Compound & System & Functional & Mean length of the bonds between V and ligand O [Å] & d$_{avg}$(V=O) [Å] & d$_{avg}$(V–OH₂) [Å] & Number of hydrogen bonds donated to outer-sphere water molecules & H-bond count with outer waters (solute as acceptor) \\
\hline
aqueous-phase [VO(O$_{2}$)$_{2}$(H$_{2}$O)]− & roughly pentagonal pyramidal, singlet, ligand bound by 4 O; ligand, in any protonation state: peroxide & B3LYP-D4/C-PCM with 12 explicit outer waters & 1.882 & 1.593 & 2.023 & 2 & 7 \\